Calculated properties

Within r²SCAN+rVV10, SiH3(NMe2) adsorbed on Ge(111), with one H on each top Ge atom (coverage 0.80 per nm², intact) is found to have a substrate deformation energy E_def,sub of 0.00 eV, an adsorbate deformation energy of 0.02 eV, an adsorbate-surface interaction energy E_int at the adsorbed geometry of -0.31 eV and a nonlocal correlation contribution to the adsorption energy (dispersion) of -0.23 eV.
A Mn-for-Zr substitution in monoclinic ZrO2 (charge -2, spin 5/2, about C1 symmetry, nucleus: Mn with 7 O at 2.09 to 2.45 Å, part of the defect and with the most spin) was studied in HSE (remark: transition-metal guests' couplings missed their lab check; the orbital term is left out, and may be large), where its principal value of A(⁵⁵Mn) with the smallest absolute value equals -167 MHz, its ⁵⁵Mn A-tensor principal component (middle by magnitude) equals -167 MHz, its A(⁵⁵Mn) principal value of largest magnitude equals -169 MHz and its core-polarisation part of the ⁵⁵Mn Fermi contact term equals -240 MHz.
an additional nickel atom in an amorphous Si-rich SiN:H matrix with 13 atomic percent hydrogen (average of the lowest-energy sites of the cells) was studied in PBEsol on r²SCAN geometries (remark: not checked against measurements; the glass is a bond-switching model; charge or spin leaves the guest in some cells), where its (0/-) CTL above the VBM equals 1.85 eV.
Within r²SCAN ΔSCF on r²SCAN+rVV10 geometries, a C atom (in C9H21HfO3; bonded to H, O and 2 C; one of 3 alike) of the adsorbed product of the step O-H* + Hf(OiPr)4 → O-Hf(OiPr)3* + iPrOH on HfO2(-111) (monoclinic, hydroxylated, 2.3 terminal OH nm⁻² + 2.3 bridging OH nm⁻²) (coverage = 0.76/nm2) (remark: not checked against measurements; the product may have lower forms) is found to have a core-level C 1s binding-energy shift (relative to C bonded to H, O and 2 C in gaseous Hf(OiPr)4) of 0.05 eV.
V-substituted SiGe (F-43m, Si-site dopant fraction 6.25%, dopant concentration 1.5×10²¹ cm⁻³) (chemically ordered alloy, periodic neutral impurities, r2SCAN lattice of the undoped host, spin-orbit coupling neglected) was studied in TASK on r²SCAN geometries (remark: not checked against measurements), where its ΔE_VBM (doped − undoped, lowest sublevel, maj. spin) equals -0.349 eV, its weight of the valence band maximum (VBM) state in its lowest split level, majority spin equals 75 %, its doping-induced shift of the second-lowest level of the split valence band edge (majority spin) equals 1.843 eV and its host VBM character of the second-lowest VBM-derived majority-spin level equals 15 %.
an extra K atom in amorphous Ga2O3 (charge +1, mean over cells) was studied in RPA on r²SCAN's orbitals (remark: not checked against measurements; a learned potential made the glass; a lower path may be missing; from 1 of 2 cells), where its r2SCAN-referenced change in the barrier to diffuse 10 Å away from the lowest site equals 0.03 eV.
The C–H complex (C_As–H_i) in zinc-blende AlAs (F-43m, cubic) (charge -2, C2v symmetry, local vibrational mode: the 3rd highest of 14, a bend or wag of H across its bonds to Al and Al) was studied in HSE06 at r²SCAN's lattice, where its harmonic wavenumber for a supercell of 64 lattice sites with single-k-point sampling equals 807 cm^-1.
Within binary-encounter-Bethe (BEB) theory on G0W0 levels//ωB97X-D3(BJ), gaseous ZrOBr (name: bromooxozirconium) (remark: not checked against measurements) is found to have a total EI cross section (50 eV) of 11.2 Å², a total EI cross section (70 eV) of 11.4 Å², a total EI cross section (100 eV) of 10.9 Å², a total EI cross section (200 eV) of 8.47 Å², a total EI cross section (500 eV) of 4.91 Å² and a total EI cross section (1000 eV) of 2.96 Å².
A self-supporting film (orientation (001), thickness 1.23 nm) of orthorhombic PdSi (Pnma, orthorhombic) (16 atomic layers thick, terminated on each side by Si 0.73 Å above the next Pd plane before relaxation, current in the [010] direction at 300 K) was studied in PBEsol on rescaled r²SCAN geometries (remark: not checked against measurements), where its ballistic conductance per unit width equals 8.87 G₀/nm, its ballistic conductance per unit area equals 0.563 ×10¹⁵ S/m², its conductance per unit cross section relative to bulk in the ballistic limit equals 1.13 and its conductivity normalised by its bulk value at the same constant τ equals 0.752.
A La-for-Ga substitution in cubic ordered Ga0.25Al0.75P (P-43m, cubic) (ordered alloy) was studied in r²SCAN (remark: this charge state isn't settled), where its shortest La–P bond length, q = +1 equals 2.73 angstrom, its lanthanum displacement from the lattice site in the +1 charge state equals 0.54 angstrom, its shortest La–P bond length, q = 0 equals 2.76 angstrom and its lanthanum displacement from the lattice site in the 0 charge state equals 0.10 angstrom.
Ga on B's site beside an adatom of H in free-standing monolayer h-BN was studied in r²SCAN+rVV10 (remark: the conduction band edge is a weakly bound state; such values missed their lab check), where its (+/0) CTL below the CBM equals 4.74 eV and its (0/-) CTL below the CBM equals 3.15 eV.
Within optB88-vdW//rev-vdW-DF2, the reaction SiHF3* → SiF3* + H* on Rh(100) (remark: the same calculation in rev-vdW-DF2 missed its lab check; it probably has a faster way to split; no saddle was found on the path) is found to have a forward barrier on the proposed reaction coordinate, measured from the adsorbed reactant of 0.06 eV and an Ea,app along the proposed path (gas-phase reactant as reference) of -0.23 eV.
Within HSE, the Si–Zr complex (Si_Al–Zr_Al) in α-Al2O3 (R-3c, rhombohedral) (minimum-energy configuration at every charge state) (remark: not checked against measurements) is found to have a ΔE^f (q = -2, EF = Ev, hydrostatic, ΔV/V0 = -1.5%) of 646 meV, a ΔE^f (q = -2, EF = Ev, hydrostatic, ΔV/V0 = +1.5%) of -640 meV, a formation enthalpy change of the defect in charge state -2 with -2% equibiaxial strain in the (001) plane, Fermi energy at the valence-band edge of 1713 meV, a formation enthalpy change of the defect in charge state -2 with +2% equibiaxial strain in the (001) plane, Fermi energy at the valence-band edge of -2091 meV, a change in defect formation energy at -1% strain under uniaxial stress along [100] for charge state -2, most favorable orientation, Fermi level at the VBM of 290 meV and a change in defect formation energy at +1% strain under uniaxial stress along [100] for charge state -2, most favorable orientation, Fermi level at the VBM of -378 meV.
A Si atom (bonded to 4 O at 1.56 to 1.87 Å; 1.6 Å from the defect's centre; 4.6 Å into the amorphous SiO2 from the interface) at an O vacancy (charge +2; 5.7 Å into the amorphous SiO2 from the interface) in a stack of orthorhombic Hf0.5Zr0.5O2(100) on amorphous SiO2 was studied in HSE (remark: one small model of the interface; the alloy is an ordered stand-in; includes a wider rearrangement of the stack), where its ground-state intrinsic atomic orbital charge q_IAO of Si equals 1.86 e.
Within HSE06 on r²SCAN geometries, an In atom (neighbours O at 2.16, 2.17, 2.20, 2.27, 2.33 and 2.33 Å; nearest metal In at 3.31 Å; 2.8 Å from the defect) at interstitial H (charge +1; as a hydroxyl; nearest metals In at 2.7 Å, In at 2.7 Å, In at 2.8 Å, Ga at 3.1 Å and In at 3.5 Å) in amorphous indium-gallium oxide (3:1 In:Ga) (remark: such values missed their lab check, which had only other elements; a learned potential made the glass) is found to have a ¹¹⁵In quadrupole coupling C_Q (eQV_zz/h) of 168 MHz and a ηQ of 0.49.
an intermediate of the gas-phase reaction between Si(OCH3)3(CH2CH2CH3) and Si(OH)(OSiH3)3 giving Si(OH)(OCH3)2(CH2CH2CH3) and Si(OCH3)(OSiH3)3 (singlet, with both the old and the new bonds; second reactant: a molecular model of a lone silanol; surface modeled: silica) was studied in r²SCAN-D4//ωB97X-D3(BJ) (remark: not checked against measurements), where its 298 K enthalpy referenced to the isolated reactants equals 39.1 kJ/mol.
Within PBE0-D3(BJ)//ωB97X-D3(BJ), the gas-phase oxidative addition Rh(C2H4)2(acac) + N2H4 → Rh(C2H4)2(acac)(NH2)2 (acac: acetylacetonate) (remark: the same calculation in ωB97M-V missed its lab check on transition metals' reaction enthalpies) is found to have a reaction enthalpy ΔHr (298 K) of 36.6 kJ/mol.
Within rev-vdW-DF2, Mo-site Fe paired with a neighbouring Te vacancy in free-standing ML 2H-MoTe2 (remark: not checked against measurements) is found to have a formation energy when neutral (from bcc Fe, bcc Mo and solid Te) of 3.44 eV.
Within rev-vdW-DF2, the band of the symmetric W-C stretch of C bonded to Mo, O and three W (mixed with the skeletal bend at C bonded to Mo, O and three W; the higher in wavenumber of 2 such; one mode per cell) at the reacting site after the step Mo(CO)6 → Mo(CO)5* + CO* on bare W(110) surface (A_cell = 1.1 nm²) (remark: the product may have lower forms) is found to have an average interatomic distance in the bonds that stretch of 2.215 angstrom.
interstitial O in amorphous In-Ga-Zn oxide (In:Ga:Zn = 4:1:1) (at a site where it rests at charge 0 as a peroxide ion, with O bonded to In at 2.15 Å, In at 2.37 Å, and O bonded to In at 2.15 Å, In at 2.28 Å, In at 2.38 Å, Fermi level at the conduction band minimum, against ½O2) was studied in HISS (remark: a learned potential made the glass; not checked against measurements, and a related check on crystals missed; a single hole may be bound too weakly; one site in one model; includes a lasting rearrangement of the glass), where its E_form, charge state -1 equals -0.18 eV.
the aqueous cleavage of the Si-H bond of SiH-H on an edge of a ten-atom cage cut from silicon and capped with H, as on a (100) face (a cluster model of silicon) by OH⁻ with N(CH3)4⁺ (1 M pre-complexed etchant, +3 explicit H2O, associative route) was studied in ωB97M-V/SMD//B3LYP-D4 (remark: this method missed its lab check), where its Gibbs energy change ΔG for forming the prereaction complex from the separated reactants at 25 °C equals 25.0 kJ/mol, its free energy of the Si–O bond-forming transition state TS1 relative to the isolated reactants at 25 °C equals 42.8 kJ/mol, its Gibbs free energy of the first intermediate (adduct) relative to the separated reactants at 25 °C equals 9.8 kJ/mol, its ΔG‡(TS2) with respect to the separated reactants for Si–H bond scission at 25 °C equals 51.0 kJ/mol, its second-intermediate free energy referenced to the free reactants (bond broken, entering group bonded to the centre, 25 °C) equals 44.7 kJ/mol and its free energy of the product complex with respect to the isolated reactants at 25 °C equals -59.2 kJ/mol.
Within r²SCAN, GaP (F-43m) with Zn on 3.12% of the Ga sites (7.7×10²⁰ cm⁻³) (periodic array of neutral dopants, at the undoped r2SCAN lattice, no spin-orbit coupling) (remark: the same calculation in HSE06 missed its lab check) is found to have a rigid-band optical mass of the undoped host at the same hole density of 0.456 m_e and an unscreened free-carrier plasma energy from rigid emptying of the undoped host's valence bands to the same hole concentration of 1.53 eV.
CH2CHC* on Al-terminated D0₂₃ (tI16) ZrAl3(110) was studied in rev-vdW-DF2, where its net atoms-in-molecules (AIM) charge of the adsorbate equals -2.25 e, its change in work function due to adsorption of one adsorbate per 1.47 nm² equals -0.01 eV and its highest harmonic vibrational frequency of the adsorbate equals 3016 cm^-1.
a gas-phase ligand-exchange intermediate (reactants Sc(CH3)Br2 + Al(CH3)3, products Sc(CH3)2Br + Al(CH3)2Br) (S = 0, new bonds formed and old bonds not yet broken) was studied in ωB97X-D3(BJ), where its ΔS(298 K, 1 bar) relative to separated reactants equals -188.5 J/(mol K) and its net charge of the first reactant fragment from Hirshfeld population analysis equals -0.03 e.